| formula | symmetry | theory | mean spacing of the layers [Å] |
|---|---|---|---|
| HfPt4S2Se8 | Cm | r²SCAN+D3(BJ) | 5.812 |
| HfZrV$_{2}$S$_{8}$ | C2/m, No. 12 | r²SCAN+D3(BJ) | 5.726 |
| InSbS$_{4}$ | P2/m, No. 10 | r²SCAN+rVV10 | 5.900 |
| Sb$_{6}$S$_{4}$Te$_{5}$ | C2/m, No. 12 | HSE06+D3 | 10.04 |
| Cu$_{2}$ZrS$_{3}$ | P2$_{1}$/m, No. 11 | HSE06+D3 | 5.749 |
| Hf$_{3}$TiS$_{4}$Se$_{4}$ | Pm, No. 6 | HSE06+D3 | 6.166 |
| SbSe | C2/m, No. 12 | r²SCAN+D3(BJ) | 7.066 |
| ZrICl | C2/m, No. 12 | HSE06+D3 | 7.258 |
| CaOCl | C2/m, No. 12 | HSE06+D3 | 8.759 |
| RhTeBr | P2$_{1}$/m, No. 11 | HSE06+D3 | 7.387 |
| NbSe2I2 | C2/m | HSE06+D3 | 7.138 |
| TaPdNiTe$_{3}$ | P2$_{1}$/m, No. 11 | r²SCAN+D3(BJ) | 6.877 |
| MoVS$_{4}$ | C2/m, No. 12 | r²SCAN+D3(BJ) | 6.004 |
| SnGeSe$_{3}$ | P2$_{1}$/c, No. 14 | r²SCAN+rVV10 | 7.234 |
| Ge$_{8}$S$_{3}$Se$_{3}$Te$_{2}$ | Cm, No. 8 | r²SCAN+rVV10 | 11.08 |
| PbSnSSe | Pm | r²SCAN+rVV10 | 11.63 |
| V$_{2}$Sn$_{3}$Se$_{10}$ | C2/m, No. 12 | r²SCAN+D3(BJ) | 6.076 |
| Mo5Se9Te | Cm | r²SCAN+D3(BJ) | 6.579 |
| TaNi$_{2}$Te$_{3}$ | P2$_{1}$/m, No. 11 | r²SCAN+D3(BJ) | 6.873 |
| BiSb$_{5}$SeTe$_{8}$ | Cm, No. 8 | HSE06+D3 | 10.30 |
| Hf3Zr2S6Te4 | Cm | rVV10 | 6.407 |
| CoCrS$_{2}$Br$_{2}$ | P2$_{1}$/m, No. 11 | r²SCAN+rVV10 | 7.925 |
| HgPH$_{3}$ | P2$_{1}$/m, No. 11 | r²SCAN+rVV10 | 4.560 |
| HfTa$_{2}$SnSe$_{8}$ | P2/m, No. 10 | r²SCAN+D3(BJ) | 6.135 |
| PdTa$_{2}$Te$_{6}$ | C2/m, No. 12 | r²SCAN+rVV10 | 6.744 |
| HgTeSe$_{2}$ | C2/m, No. 12 | HSE06+D3 | 3.798 |
| NiNb$_{2}$S$_{4}$Se$_{2}$ | C2/m, No. 12 | r²SCAN+D3(BJ) | 5.940 |
| TaSn$_{2}$S$_{4}$Se$_{2}$ | C2/m, No. 12 | r²SCAN+D3(BJ) | 5.981 |
| TiSTe | P2/m, No. 10 | r²SCAN+D3(BJ) | 6.431 |
| HfTaS2Se2 | Cm | r²SCAN+D3(BJ) | 6.089 |
| W$_{3}$Mo$_{2}$S$_{10}$ | Cm, No. 8 | r²SCAN+D3(BJ) | 6.174 |
| Mo$_{4}$S$_{5}$Se$_{2}$Te | Pm, No. 6 | HSE06+D3 | 6.516 |